1. amorphous AlN, interstitial N: HSE06 hybrid DFT (remark: this method missed its lab check in oxides; a learned potential made the glass; only 3 of 6 sites gave a value) σ of the vertical level E − EV over sites, q = -2 → -1 0.22 eV
2. monoclinic HfO2 in P2_1/c, #14, tungsten–oxygen defect pair (W_Hf–O_i): HSE06 hybrid DFT (remark: the host may rearrange around W_Hf–O_i(-3); the host may rearrange around W_Hf–O_i(-4)) (3-/4-) level's depth below the conduction band minimum 0.07 eV
3. monoclinic MgHg2Te3 (magnesium mercury telluride) in Cc, #9: r²SCAN+rVV10 rms vibrational amplitude of Mg in the a direction at 298 K 0.155 angstrom, RMS atomic displacement (Mg, b axis, 298 K) 0.153 angstrom, Mg c-axis RMS displacement at 298 K 0.155 angstrom, rms vibrational amplitude of Hg in the a direction at 298 K 0.202 angstrom, RMS atomic displacement (Hg, b axis, 298 K) 0.202 angstrom, Hg c-axis RMS displacement at 298 K 0.202 angstrom
4. TiAl(101) on YAlO3(010) (orthorhombic perovskite structure): r²SCAN+rVV10 with HSE06 band edges Schottky barrier height for electrons 3.30 eV
5. monoclinic Cs2RbO (cesium rubidium oxide) in C2/m, #12: r²SCAN+rVV10 DOS at the Fermi level 0.06 per eV per atom, band-structure Sommerfeld coefficient γ_band 0.56 mJ/(mol K²)
6. orthorhombic Ni-Pd-Cu compound NiPd14Cu in Amm2, #38: r²SCAN with spin–orbit coupling μ_orb of Ni (spins ∥ c) 0.075 Bohr magnetons, orbital magnetic moment of nickel with spins along the b axis 0.077 Bohr magnetons
7. amorphous Al0.9Si0.1O1.55 on SiGe: r2SCAN meta-GGA (remark: a learned potential made the glass; this method failed its lab check) mass density of the insulator 2.859 g cm⁻³, insulator's high-frequency relative permittivity ε∞ 2.587
8. tetragonal LiTa3Ir4Sb4 (lithium tantalum iridium antimonide) in I-42m, #121: r2SCAN meta-GGA principal component of the electric field gradient at the iridium site -3.45 ×10²¹ V/m², EFG asymmetry (Ir) 0.84
9. amorphous Fe81B14P5: r2SCAN meta-GGA (remark: a learned potential made the glass) tensile modulus 137.711 GPa
10. I-42d MgSiAs2(001)/P-4m2 AlInAs2(001) [zincblende (100)] stack, lattice match 2: r²SCAN+rVV10 with HSE06 band edges (remark: not checked against measurements) VBO (MgSiAs2 relative to AlInAs2) -0.20 eV, CBO (MgSiAs2 relative to AlInAs2) 0.16 eV
11. rhombohedral Sr3BiO6 (strontium bismuth oxide) in R-3, #148: r2SCAN meta-GGA spin-wave stiffness coefficient 591 meV Å², exchange stiffness constant 1.4 pJ/m
12. LaSb2P in Pm: r²SCAN+rVV10 visible transmittance T_vis at a film thickness of 10 nm 24 %
13. rhombohedral La2ZnRhO6 (lanthanum zinc rhodium oxide) in R-3, #148: r2SCAN meta-GGA Curie point 46 K, mean-field transition temperature TMF 59 K, Weiss temperature 59 K, magnon bandwidth 53 meV, spin-wave stiffness coefficient 147 meV Å², exchange stiffness constant 0.48 pJ/m
14. amorphous La2O3, Ag on La's site, mean over sites: HSE06 hybrid DFT (remark: this method failed its lab check; a learned potential made the glass) (1-/2-) level relative to the valence band maximum 1.52 eV, (1-/2-) level's depth below the conduction band minimum 3.25 eV
15. tetragonal Sr-Au-Zn compound SrAu2Zn2 in I4/mmm, #139: r2SCAN meta-GGA modulus of the gold nuclear quadrupole coupling e²Qq/h 176 MHz, highest-frequency Au NQR line 87.8 MHz
16. rhombohedral Mn3CrSe6 (manganese chromium selenide) in R-3, #148: r²SCAN with spin–orbit coupling μ_orb of Cr (spins ∥ c) -0.010 Bohr magnetons, μ_orb of Se (spins ∥ c) 0.016 Bohr magnetons, local orbital moment on Cr for spin quantisation along the a axis -0.001 Bohr magnetons, local orbital moment on Se for spin quantisation along the a axis 0.017 Bohr magnetons
17. I41md NbAs(001) on P-43m Cu3TaSe4(100): r²SCAN+rVV10 (remark: this method failed a lab check: work of separation) interfacial work of separation 0.31 J/m^2
18. triclinic Mg2(SO3)(SO4) in P-1, #2: r2SCAN meta-GGA electron-polaron mass m_pol 4.9 m_e
19. baddeleyite-type NbON in P2_1/c, #14, substitutional cobalt on the niobium site (CoNb), Δμ from equilibrium with the host's decomposition products: r²SCAN with HSE06 band edges (remark: further charges may be stable) ΔHf (EF = E_VBM + Eg/2) 5.69 eV
20. orthorhombic TlGeS2 in Pnma, #62, hydrogen interstitial (H_i): HSE06 hybrid DFT (1+/1-) level relative to the valence band maximum 1.65 eV, (1+/1-) level's depth below the conduction band minimum 0.46 eV
21. tetragonal Ni-Au-Al compound Ni2AuAl in P4/mmm, #123: r2SCAN meta-GGA modulus of the gold nuclear quadrupole coupling e²Qq/h 188 MHz, highest-frequency Au NQR line 94.1 MHz
22. orthorhombic Cr-Ni-Ir compound CrNi14Ir in Amm2, #38: r2SCAN meta-GGA principal component of the electric field gradient at the iridium site 10.8 ×10²¹ V/m², EFG asymmetry (Ir) 0.18
23. Fm-3m PbSe(110) on Cmc21 Mg2PN3(100): r²SCAN+rVV10 with HSE06 band edges (remark: this method missed its lab check) CBO (PbSe relative to Mg2PN3) -4.07 eV
24. Ag2CdSnS4 in Pm: HSE06 with spin–orbit coupling intrinsic thermopower at 300 K with a scattering rate proportional to the density of states -713 uV/K, intrinsic thermopower at 600 K with a scattering rate proportional to the density of states -361 uV/K, intrinsic thermopower at 900 K with a scattering rate proportional to the density of states -242 uV/K
25. La3Mg3Ir2Pd in P-62m: r2SCAN meta-GGA EFG asymmetry (La) 0.65
26. monoclinic Ca-Au-Ga compound Ca2AuGa in P2_1/m, #11, 197Au Mössbauer resonance: r2SCAN meta-GGA nuclear quadrupole splitting of Au 2.40 mm/s, principal component of the electric field gradient at the gold site 19.8 ×10²¹ V/m², EFG asymmetry (Au) 0.95
27. Zr2MnCu in P4/mmm: r2SCAN meta-GGA universal anisotropy factor AU 1.1
28. half-Heusler ScNiBi in F-43m, #216, substitutional nitrogen on the bismuth site (NBi): r²SCAN with HSE06 band edges (remark: further charges may be stable) (1-/2-) level relative to the valence band maximum 0.06 eV, (1-/2-) level's depth below the conduction band minimum 0.20 eV, (2-/3-) level relative to the valence band maximum 0.13 eV, (2-/3-) level's depth below the conduction band minimum 0.13 eV
29. monoclinic Au2SnTe (gold tin telluride) in P2_1/m, #11, 197Au Mössbauer resonance: r²SCAN+rVV10 nuclear quadrupole splitting of Au 2.26 mm/s, principal component of the electric field gradient at the gold site 19.9 ×10²¹ V/m², EFG asymmetry (Au) 0.66
30. tetragonal Y-Ir-Au-Ga compound Y2Ir3AuGa4 in P-4m2, #115: r2SCAN meta-GGA principal component of the electric field gradient at the gold site 18.5 ×10²¹ V/m², EFG asymmetry (Au) 0.00, modulus of the gold nuclear quadrupole coupling e²Qq/h 245 MHz, highest-frequency Au NQR line 122 MHz
31. rhombohedral CrSe2 (chromium selenide) in R3m, #160: r²SCAN with spin–orbit coupling Cr orbital moment for magnetization along [−0.05 −0.05 1] 0.001 Bohr magnetons, Cr orbital moment for magnetization along [1 0.55 0] 0.013 Bohr magnetons
32. VS2 in C2/m: r²SCAN with spin–orbit coupling orbital moment μL of V with magnetisation parallel to [0 0 1] -0.018 Bohr magnetons